DFT results

DFT (PBEsol) predicts that face-centered cubic palladium has an electronic density of states near the Fermi level (within about 0.2 eV) of 2.127 states/eV per atom and an average Fermi velocity of 2.997 10⁵ m/s.

DFT-LDA gives a (100) film of WMoSi4 (~8 Å slab cut parallel to the {001} planes of the tetragonal parent structure) an electronic density of states near the Fermi level (within about 0.2 eV) of 0.571 states/eV per atom.